When the (110) surface of La3AlS6 (space group Cmc21) is calculated with r2SCAN, the E_vac − E_VBM is 5.14 eV.

When the (101̄1) facet of rubidium lithium tantalum oxide (RbLi₆TaO₆) (space group No. 166) is calculated with r2SCAN, the E_vac − E_VBM is 3.62 eV.

When the (100) facet of ordered Sr₀.₅Ca₀.₅Al₂O₄ (space group No. 4) is calculated with r2SCAN, the E_vac − E_VBM is 4.33 eV.

When the (001) facet of HoRbP₂O₇ (space group No. 14) is calculated with r2SCAN+rVV10 (remark: 4f levels left out), the E_vac − E_VBM is 6.71 eV.

We ran r2SCAN on the (111) facet of lutetium zirconium oxide (Lu₂Zr₂O₇) (space group No. 12) and found that its E_vac − E_VBM is 6.33 eV.

We ran r2SCAN on the (101̄) facet of pseudowollastonite-type SrGeO₃ (space group No. 15) and found that its E_vac − E_VBM is 6.63 eV.

When the (10-14) surface of geikielite (MgTiO3) (space group R-3) is calculated with r2SCAN+rVV10, the E_vac − E_VBM is 7.22 eV.

When the (010) facet of ZnBaOTe (space group No. 63) is calculated with r2SCAN+rVV10, the E_vac − E_VBM is 5.35 eV.

We ran r2SCAN on the (111) facet of cubic ZrO₂ and found that its E_vac − E_VBM is 7.17 eV.

We ran r2SCAN+rVV10 on the (102) facet of ordered Mg₀.₂₅Zn₀.₇₅Te (space group No. 121) and found that its E_vac − E_VBM is 5.57 eV.

We ran r2SCAN+rVV10 on the (001) surface of CuCrP2Se6 (space group C2) and found that its E_vac − E_VBM is 5.22 eV.

We ran r2SCAN on the (010) facet of copper magnesium tin selenide (Cu₂MgSnSe₄) (space group No. 31) and found that its E_vac − E_VBM is 5.14 eV.

We ran r2SCAN+rVV10 on the (101̄4) facet of sodium indium sulfide (NaInS₂) (space group No. 166) and found that its E_vac − E_VBM is 5.63 eV.

When the (010) facet of cesium erbium zinc selenide (CsErZnSe₃) (space group No. 63) is calculated with r2SCAN (remark: 4f levels left out), the E_vac − E_VBM is 2.88 eV.

When the (10-1) surface of Li3WO4 (space group P2/c) is calculated with r2SCAN, the E_vac − E_VBM is 3.24 eV.

When the (112̄) facet of yttrium molybdenum oxide (Y₅Mo₂O₁₂) (space group No. 12) is calculated with r2SCAN, the E_vac − E_VBM is 4.10 eV.